First-principles data

Formula; Case; Theory; Remark; Shortest bond length Si-O [Å]; Longest bond length Si-O [Å]; Bond length Si-C [Å]; Height above the adsorbate-free surface's top heavy atom [Å]
OH-terminated amorphous SiO2 (4.1 OH nm⁻²); "Si atom (in a molecule with no bond to the surface; bonded to 3 O and C) of intact adsorbed (3-aminopropyl)triethoxysilane, surface coverage 0.69 nm⁻²"; r²SCAN+rVV10; "one small patch, and a learned potential made the glass; the surface is metastable, as it has a lower form"; 1.62; 1.67; 1.85; 1.3